Simulation summary

Na2TcI6 [C2/m, #12]
functional: r2SCAN+rVV10
volumetric mass density: 4.62 g/cm3
energy relative to the most stable decomposition products: 71 meV atom⁻¹
cohesive energy (E_coh): 2.66 eV per atom

NaSCN [Pnma, #62]
functional: DFT-PBE
magnetization M: 0.0 μB/atom

Li12LaMg16 [I-43m, #217]
functional: DFT (r2SCAN)
formation energy: 0.0 eV per atom

Ba2LuUO6 [Fm-3m]
functional: r2SCAN+U
volume per atom: 16 Å³/atom